Simulation summary

1. ThI3Cl in P-1: r²SCAN+rVV10 net spin moment 0.00 Bohr magnetons per atom
2. Th5Gd2Ba3As10 in P-3m1: r²SCAN+rVV10 (remark: the magnetic order is undecided) maximum on-site magnetic moment 7.06 Bohr magnetons, volume magnetization μ0M 0.00 T, abs(P(EF)) 0.0 %, energy gain of the FM state over the most stable alternative spin configuration -3 meV per magnetic atom
3. orthorhombic CaVO3 in Pnma: r²SCAN+U E_f -2.94 eV atom⁻¹
4. O2-type lithium cobalt dioxide: HSE06 calculated band gap Eg 4.23 eV
5. AgBaO2 in P4/mmm: r2SCAN volume per atom 18.4 Å^3/atom
6. BiPdAc in F-43m: r2SCAN net spin moment 0.00 Bohr magnetons per atom
7. Co2BaO4 in Ima2: PBE+U mass density 4.84 g/cc
8. CoCrO5As in C2/c: r²SCAN+U maximum on-site magnetic moment 2.62 Bohr magnetons, volume magnetization μ0M 0.00 T, energy gain of the FM state over the most stable alternative spin configuration -11.4 meV per magnetic atom
9. BaTiO3 in P63/mmc: r²SCAN+rVV10 E_f -3.45 eV atom⁻¹; vs measured: BaTiO3 (P4mm): formation enthalpy = -397.6 kcal/mol (298 K)
10. FeLi3O4 in C2: r²SCAN+U volume per atom 8.5 Å^3/atom
11. SiPN3 in Pna2_1: r2SCAN net spin moment 0.00 Bohr magnetons per atom
12. KSe in P-62m: r²SCAN+rVV10 volume per atom 33.8 Å^3/atom